Computed values

gas-phase Si2H6 activation by Ni(CO)3 through oxidative addition to yield Ni(SiH3)2(CO)3; PW6B95-D3(BJ)//ωB97X-D3(BJ) (remark: the same calculation in ωB97M-V missed its lab check on transition metals' reaction enthalpies; the bond is only partly broken in the product); reaction enthalpy at 298 K: -20.0 kJ/mol
bare tungsten(110), tricarbonyl(2,3-dimethylbutadiene)ruthenium adsorbed, surface cell area 1.13 nm², p = 10 Pa; transition-state theory on r2SCAN+rVV10; log10 of the equilibrium fractional coverage by the intact molecule, ignoring reactions (250 °C): 0.0